the (101) CoNi4Cu surface (P4/mmm) (7.2 Å film) was studied in EAM (force field), where its γ_surf equals 2.00 J/m2.

the (10-10) BaZn surface (P63/mmc) (12.0 Å film) was studied in hybrid DFT (HSE06) (remark: doubtful: it includes the strain energy of another functional's geometry), where its γ_surf equals 0.53 J/m2.

The (001) surface of ScZr2Bi (Cmcm) (4.3 Å film) was studied in PET-OMAD-S (machine-learned potential), where its γ_surf equals 1.24 J/m2.

Within r²SCAN+rVV10, the (11-20) Sr2P surface (R-3m) (8.9 Å film) is found to have a γ_surf of 0.68 J/m2.

Within DFT (r2SCAN), the (110) surface of AgAlO2 (silver aluminate) (I-42d) (7.0 Å film) is found to have a γ_surf of 1.52 J/m2.

The (010) surface of HfH2Se2 (C2/m) (11.4 Å film) was studied in DFT-LDA (remark: doubtful: it includes the strain energy of another functional's geometry), where its γ_surf equals 0.50 J/m2.

the (110) Ti5Mn4Cu surface (P4/mmm) (8.4 Å film) was studied in PET-OMat-S (machine-learned potential), where its γ_surf equals 2.09 J/m2.

the (10-10) Sc3CoIn3Ge2 surface (P-62m) (18.2 Å film) was studied in optPBE-vdW (remark: doubtful: it includes the strain energy of another functional's geometry), where its γ_surf equals 0.92 J/m2.

the (11-20) SrCu3 surface (R-3m) (8.3 Å film) was studied in r²SCAN+D3(BJ) (remark: doubtful: it includes the strain energy of another functional's geometry), where its γ_surf equals 1.24 J/m2.

The (100) surface of BaPdP (I41md) (4.4 Å film) was studied in hybrid DFT (HSE06) (remark: doubtful: it includes the strain energy of another functional's geometry), where its γ_surf equals 0.67 J/m2.

Within DFT (PBEsol), the (110) Co5Si surface (P4/mmm) (7.3 Å film) is found to have a γ_surf of 2.45 J/m2.

the (110) In2SnS surface (I-42d) (6.6 Å film) was studied in MS0 (remark: doubtful: it includes the strain energy of another functional's geometry), where its γ_surf equals 0.42 J/m2.